Calculated properties

[r2SCAN] ScHfZr₂N (space group P2/m), Sn atom occupying a Zr lattice site (Sn_{Zr}), 1 in 12: mean density of states in a window of roughly ±0.4 eV centred on EF = 0.835 states/eV per atom
[r2SCAN] Mg₃VRh₄ (space group R-3m), Fe atom occupying a Rh lattice site (Fe_{Rh}) (next to 7 Mg, 6 Rh and 1 V), 1 in 16: mean density of states in a window of roughly ±0.4 eV centred on EF = 0.466 states/eV per atom